| Crystal | System | Functional | Remark | E_ads of the molecule (negative = bound) [eV] |
|---|---|---|---|---|
| clean copper (111) surface | bis(cyclopentadienyl)ruthenium adsorbed on a full inhibitor layer of 3-hexyne (bound by hexyne → C6H9* + ½ H2; 2.7 per nm²), 1.48 nm² of surface per supercell | rev-vdW-DF2//r2SCAN+rVV10 | not checked against measurements | -0.51 |